Calculated properties

Calculations on the aqueous conversion of [Zr(C3H2O4)2(H2O)4] (square antiprismatic, singlet, ligand bound by 4 carboxyl O) to [Zr(C3H2O4)(C3H3O4)(OH)(H2O)3] (pentagonal bipyramidal, singlet, ligand bound by 3 carboxyl O, protonated at carboxyl O) (balanced by liquid water; ligand, in any protonation state: malonate) with ωB97M-V/SMD//B3LYP-D4 with no outer waters (remark: not checked against measurements) yield a standard Gibbs energy change at 25 °C of 11.3 kJ/mol.
With optB88-vdW//rev-vdW-DF2, we obtain for Ti(N(CH3)2)2(HCl)(NH2) adsorbed on N/Ti-terminated TiN(100) (remark: the same calculation in rev-vdW-DF2 missed its lab check; some starts fell apart, so it may be short-lived) a formation energy (against Ti(s), CH4(g), NH3(g), HCl(g) and H2(g)) of -0.40 eV.